{"formula": "YScAgAu", "sg": "P4mm", "xc": "r²SCAN", "Y 4d projected DOS at the Fermi level (states/eV per Y atom)": 0.77, "Sc 3d projected DOS at the Fermi level (states/eV per Sc atom)": 0.85, "Ag 4d projected DOS at the Fermi level (states/eV per Ag atom)": 0.057, "Au 5d projected DOS at the Fermi level (states/eV per Au atom)": 0.073}
{"formula": "TaCrSi2", "sg": "Pbam", "xc": "r²SCAN", "Ta 5d projected DOS at the Fermi level (states/eV per Ta atom)": 0.72, "Cr 3d projected DOS at the Fermi level (states/eV per Cr atom)": 1.10, "Si 3p projected DOS at the Fermi level (states/eV per Si atom)": 0.11}
{"formula": "Ca₃Pd₂In₂", "sg": "Pbcm", "xc": "r²SCAN", "Ca 3d projected DOS at the Fermi level (states/eV per Ca atom)": 0.25, "Pd 4d projected DOS at the Fermi level (states/eV per Pd atom)": 0.11, "In 5s projected DOS at the Fermi level (states/eV per In atom)": 0.020, "In 5p projected DOS at the Fermi level (states/eV per In atom)": 0.79}
{"formula": "Nb3Ru4Al", "sg": "P4/mmm", "xc": "r²SCAN", "Nb 4d projected DOS at the Fermi level (states/eV per Nb atom)": 0.64, "Ru 4d projected DOS at the Fermi level (states/eV per Ru atom)": 0.42, "Al 3p projected DOS at the Fermi level (states/eV per Al atom)": 0.12}